First-principles data

Crystal & Space group & System & Functional & Result \\
\hline
V5Mn2Zn3 & P4/mmm, tetragonal & NSP calculation & r²SCAN & density 7.27 g/cm³; energy of cohesion 3.49 eV/atom; electronic DOS g(EF) 0.59 per eV per atom \\
Mg2PtAs & P6_3/mmc, hexagonal & - & r²SCAN & density 7.36 g/cm³; ΔE vs. competing phases 321 meV atom⁻¹; energy of cohesion 3.50 eV/atom; electronic DOS g(EF) 0.42 per eV per atom \\